DFT results

monoclinic Ca₂PbWO₆ (C2/m) by OFR2 (remark: doubtful: the cell and its end members may not have kept one structure) -> energy relative to the composition-weighted average of Ca₃WO₆ and Pb₃WO₆ in their C2/m forms 58.10 meV atom⁻¹
CaPb2WO6 (C2/m) by r²SCAN+rVV10 (remark: doubtful: the cell and its end members may not have kept one structure) -> energy relative to the composition-weighted average of Ca₃WO₆ and Pb₃WO₆ in their C2/m forms -49.69 meV atom⁻¹